Calculated properties

1. wurtzite aluminum nitride (No. 186), nitrogen-site vacancy neighboring lithium replacing aluminum, charge 0, spin 1/2, about Cs symmetry, nucleus: Li with 3 N at 1.94 to 1.96 Å, part of the defect, 3.42 Å from the atom with the most spin: r²SCAN on HSE06 geometries isotropic ⁷Li hyperfine coupling a -2.75 MHz, axial ⁷Li hyperfine coupling b (A∥ = a + 2b) 1.46 MHz, quadrupole coupling eQVzz/h of ⁷Li -0.43 MHz, net spin on the atom (in its Voronoi cell) 0.069 electrons
2. diamond cubic silicon, interstitial lithium atom neighboring a platinum substitutional, charge -1, spin 1, about Cs symmetry, nucleus: Li with 1 Pt at 2.45 Å and 9 Si at 2.45 to 2.77 Å, part of the defect, 2.45 Å from the atom with the most spin: r²SCAN on HSE06 geometries (remark: the ground state is unsure; sensitive to the k-mesh) isotropic ⁷Li hyperfine coupling a 2.03 MHz, axial ⁷Li hyperfine coupling b (A∥ = a + 2b) 0.40 MHz, quadrupole coupling eQVzz/h of ⁷Li 0.17 MHz, net spin on the atom (in its Voronoi cell) 0.035 electrons
3. corundum (aluminum oxide), lithium replacing aluminum, charge -1, spin 1/2, about C1 symmetry, nucleus: Li with 5 O at 1.83 to 2.23 Å, part of the defect, 2.41 Å from the atom with the most spin: DD-PBE0 on HSE06 geometries isotropic ⁷Li hyperfine coupling a -2.36 MHz, axial ⁷Li hyperfine coupling b (A∥ = a + 2b) 2.04 MHz, quadrupole coupling eQVzz/h of ⁷Li -0.16 MHz, net spin on the atom (in its Voronoi cell) 0.002 electrons